Calculated properties

Calculations on Ga incorporated on the Pt sublattice (site 2 of 3) in Ca₂Pt₄ZnSi₃ (P-4m2, tetragonal) (site fraction 1/16) with PET-MAD-S 1.6 (machine-learned potential) yield a ΔE_sub of 1.47 eV. Calculations on Cl incorporated on the O sublattice (site 2 of 3) in Ba₂Ir₃O₈ (C2/m, monoclinic) (site fraction 1/16) with PBEsol yield a ΔE_sub of 1.28 eV. Calculations on Ag incorporated on the Pd sublattice (next to 4 Al and 8 Pd) in TaPd₆Al (P4/mmm, tetragonal) (site fraction 1/24) with rMS-RPBEl (remark: doubtful: it includes the strain energy of another functional's geometry) yield a ΔE_sub of 0.91 eV. With SevenNet-0 (machine-learned potential), we obtain for N incorporated on the O sublattice (site 2 of 3) in Y₄S₃O₄ (Amm2, orthorhombic) (site fraction 1/12) a ΔE_sub of 4.89 eV. With PET-OMat-S (machine-learned potential), we obtain for Sn incorporated on the Pd sublattice (site 2 of 2) in TiAl3-type Pd₃In (site fraction 1/24) a ΔE_sub of 0.17 eV. Calculations on S incorporated on the Se sublattice in chalcopyrite copper gallium selenide (I-42d, tetragonal) (site fraction 1/16) with MACE-MPA-0 (machine-learned potential) yield a ΔE_sub of -0.13 eV. With HSE06, we obtain for vanadium incorporated on the Ge sublattice (site 1 of 2) in germanium(IV) sulfide (Fdd2, orthorhombic) (site fraction 1/12) a ΔE_sub of -1.21 eV. With MACE-MPA-0 (machine-learned potential), we obtain for S substituting for O (site 1 of 2) in ScGe2TaO8 (I-4m2) (1 in 32) a ΔE_sub of 3.92 eV. Calculations on S incorporated on the P sublattice (site 2 of 3) in In₅GaP₆ (P1, triclinic) (site fraction 1/18) with MACE-MPA-0 (machine-learned potential) yield a ΔE_sub of -0.32 eV. Calculations on Cd incorporated on the W sublattice in MoPt2-type WPt₂ (site fraction 1/9) with PBEsol yield a ΔE_sub of 1.24 eV. With PBEsol, we obtain for Bi incorporated on the Sb sublattice in Ni₂Sn₂Sb (P-1, triclinic) (site fraction 1/6) a ΔE_sub of 0.45 eV. With MACE-MPA-0 (machine-learned potential), we obtain for Re incorporated on the Si sublattice in Mn5Si3-type Y₅Si₃ (site fraction 1/12) a ΔE_sub of 2.77 eV.